Computed values

amorphous In-Ga oxide (In:Ga = 1:2), O atom (bonded to 3 Ga; 3.45 Å from the defect) at an O vacancy (charge 0; the missing O was bonded to 3 Ga; nearest metals Ga at 1.5 Å, In at 2.2 Å, Ga at 2.8 Å, Ga at 2.9 Å and Ga at 3.4 Å) by HSE06 on r²SCAN geometries (remark: such values missed their lab check; a learned potential made the glass) → ¹⁷O C_Q 5.63 MHz
2H-aluminum nitride, (Hf_Al–S_N) defect complex, most favourable atomic arrangement for each defect charge by DFT-r2SCAN (remark: the pair may not be bound; not checked against measurements) → Ω_rel for q = +2 with EF at the valence-band maximum 20.8 Å3, relaxation volume ΔV_rel of the +2 charge state, Fermi energy at the conduction band edge 34.3 Å3, change in formation energy per unit tensile biaxial strain in the (001) plane for charge state +2 with the Fermi level at the valence band maximum -338 meV/%, formation energy strain slope, uniaxial tension ∥ [100], q = +2, EF − E_VBM = 0 -120 meV/%
ZB gallium arsenide, Cr_Ga center, charge 0, spin 3/2, about C3v symmetry, nucleus: Ga with 4 As at 2.44 to 2.46 Å, 3.97 Å from the atom with the most spin, mean of 3 alike by r²SCAN on HSE06 geometries → net spin within the atom's Voronoi cell 0.005 electrons
silicon vacancy near the interface between SiO2 and Si0.75Ge0.25(001) strained to the Si lattice, d_int = 3.5 Å in Si0.75Ge0.25 (interface #1), 1NN shell: 1 Ge, 3 Si by DFT-HSE06 (remark: one site in one model; shallow levels aren't counted; a nearby site is lower; a lower state of another sort isn't counted; includes a wider rearrangement of the stack) → charge state with minimum formation energy at the Si0.75Ge0.25 VBM 0.00 e, stable charge state at the CBM of Si0.75Ge0.25 -2 e
a-SiBCN containing 8 at.% H (Si28B24N54C8H10 cell), reaction B-C + HBr → B-Br + H-C of one molecule with one B-C bond, at one 1.61 Å bond picked for a low transition state and for a low product, with the attacked B bonded to 2 N and 1 C, and the leaving C to 4 B at angles of 109°, 111° and 118° to the bond by r²SCAN+rVV10 (remark: barely checked against measurements; the glass is a bond-switching model; this glass's gap and easiest reactions may be those of defects; probably about 0.2 eV too low, to judge by coupled cluster on molecules) → barrier height ΔE‡ relative to the infinitely separated molecule and glass 1.38 eV, E_act with respect to the molecule's most favorable state next to the bond 2.14 eV
alpha-aluminum oxide, Sc_Al center, most favourable atomic arrangement for each defect charge by DFT-HSE06 (remark: not checked against measurements) → Ω_rel for q = -1 with EF at the valence-band maximum 10.7 Å3, relaxation volume ΔV_rel of the -1 charge state, Fermi energy at the conduction band edge 2.4 Å3
clean Si0.5Ge0.5(100)-p(2×2) with buckled dimers, F atom (in FN; bonded to N) of reacted NF3 (split into FN (on Ge and Si), F (on Si) and F (on Ge)), θ = 0.82 nm⁻² by r²SCAN on r²SCAN+rVV10 geometries (remark: one random arrangement of the alloy; other products may be lower) → Bader atomic charge q(F) in the electronic ground state -0.39 e
In-Ga-Zn oxide (amorphous, 1:2:1 metal atomic ratio), Ga atom (bonded to 4 O; 2.73 Å from the defect) at interstitial H (charge +1; as a hydroxyl; nearest metals Ga at 2.4 Å, Zn at 2.6 Å, Ga at 2.7 Å, Ga at 3.3 Å and In at 3.4 Å) by LAK on r²SCAN geometries (remark: such values missed their lab check; a learned potential made the glass) → C_Q(⁷¹Ga) 9.1 MHz
TS of the protolysis Ga(C2H5)2(CH3O)(g) + CH3OH(g) → Ga(C2H5)(CH3O)2(g) + C2H6(g), singlet-state reaction by ωB97X-D3(BJ) → r_H–C (forming bond) 1.43 angstrom, H–C Mayer bond order (forming bond) 0.41
monoclinic zirconium dioxide [P2_1/c], (Si_Zr–Si_Zr) defect complex, charge +1, spin 1/2, about C1 symmetry, nucleus: O with 1 Si at 1.65 Å and 2 Zr at 2.18 to 2.72 Å, 2.13 Å from the atom with the most spin by r²SCAN on HSE06 geometries (remark: in a test radical the isotropic part was over 25% off the all-electron value) → isotropic hyperfine interaction with the oxygen-17 nucleus -84.8 MHz, axial component of the ¹⁷O hyperfine tensor, (A∥ − A_iso)/2 -57.9 MHz
non-crystalline In-Zn oxide of metal composition In:Zn = 1:3, O atom (bonded to 2 In and 2 Zn; 3.83 Å from the defect) at interstitial H (charge +1; as a hydroxyl; nearest metals Zn at 2.3 Å, Zn at 2.4 Å, In at 2.6 Å, In at 2.8 Å and In at 2.9 Å) by DFT-r2SCAN (remark: not checked against measurements; a learned potential made the glass; without the cell's charged background, about 0.2 eV higher per unit of positive charge; with the core hole its sign may differ) → initial-state O 1s core-level binding energy shift relative to the O average in the defect-free film 0.33 eV, initial-state oxygen 1s core-electron binding energy minus that of the same atom without the defect 0.17 eV
titanium aluminide (TiAl) [P4/mmm], L10 phase, relaxed shear along [1-10] on the (111) plane by DFT-r2SCAN (remark: run without spin, though a magnetic state lies lower at the highest stress) → τ_true(γ = 1.4%) 0.86 GPa, τ_true(γ = 3.5%) 2.04 GPa, τ_true(γ = 7%) 3.77 GPa, τ_true(γ = 10.5%) 5.45 GPa, τ_true(γ = 14%) 6.93 GPa, τ_true(γ = 17.5%) 7.93 GPa
non-crystalline Ga-Zn oxide of metal composition Ga:Zn = 1:1, Ga atom (neighbours O at 1.81, 1.89 and 1.89 Å; H at 1.83 Å; nearest metal Ga at 2.54 Å; 1.55 Å from the defect) at an O vacancy holding one H (charge 0; as H on metal; the missing O was bonded to 3 Ga; nearest metals Ga at 1.6 Å, Ga at 2.0 Å, Ga at 2.1 Å, Zn at 3.2 Å and Zn at 3.3 Å) by HSE06 on r²SCAN geometries (remark: not checked against measurements; a learned potential made the glass; it may ionize in a larger cell; this method's Ga and In couplings were 30 to 70% too small in two measured radicals; the isotropic part lacks core polarization; this form is never the stable one in HSE06) → a_iso for ⁶⁹Ga 857 MHz, principal hyperfine parameter Aii(⁶⁹Ga), smallest by absolute value 809 MHz, intermediate-magnitude ⁶⁹Ga A-tensor principal component 817 MHz, principal ⁶⁹Ga HFCC (largest in magnitude) 945 MHz
reaction Al(CH3)3* → Al(CH3)2* + CH3* on Al-terminated RuAl(100) precovered with 2.5 (EtCp) per nm², in-plane cell area 1.61 nm² by RPBE//rev-vdW-DF2 (remark: the barrier may be far too high, as the path may not begin at the reactant's lowest pose; the saddle has no imaginary mode on a rigid slab; the layer rearranges into a higher form than its reference, and a lower one may exist; the search may have missed a lower arrangement of the layer; it binds differently on the clean surface; the clean surface's cell may differ in width) → transition-state destabilisation relative to the clean surface, both energies referenced to the gas (positive = less stable) 1.90 eV
clean W(110) surface, band of the C-H stretch of CH bonded to two C and W (mixed with the C-H stretch of CH bonded to two C and two W; the 3rd highest in wavenumber of 3 such; one mode per cell) at the reacting site after the step aniline → NHPh* + H* (aniline dissociates at a bond to H), in-plane cell area of 1.1 nm² by r²SCAN+rVV10 (remark: the product may have lower forms) → mean bond length ⟨r⟩ of the stretching bonds 1.095 angstrom, Cartesian force constant of the bonded pair projected onto the bond axis 29.8 eV/Å², band composition (share of the assigned motion) 55 %
transition state of the gas-phase ligand exchange Ti(CH3)2Cp2 + Zn(C2H5)2 → Ti(C2H5)(CH3)Cp2 + Zn(C2H5)(CH3), singlet-state reaction by ωB97X-D3(BJ) → distance between the Ti and C atoms of the bond being broken 2.70 angstrom, Mayer bond order of the breaking Ti–C bond 0.47, distance between the Zn and C atoms of the bond being broken 2.09 angstrom, Mayer bond order of the breaking Zn–C bond 0.53, r_Ti–C (forming bond) 2.62 angstrom, Ti–C Mayer bond order (forming bond) 0.49